DFT results

NbNi2 in P63/mmc, No. 194, -3% biaxial strain in the (0001) plane, other dimensions held by r2SCAN meta-GGA -> calculated bandgap 0.00 eV